Computed values

Crystal, Space group, Method, K_0 [GPa]
Cs8SeSTe2, "P2/m, #10", PET-OMat-S (machine-learned potential), 11
NdRu2AsP, "I4mm, #107", PET-OMat-S (machine-learned potential), 109
ZnCN2, "P6_3/mmc, #194", PET-MAD-S 1.6 (machine-learned potential), 119
Ag3SbO4, "C2/c, #15", SevenNet-0 (machine-learned potential), 46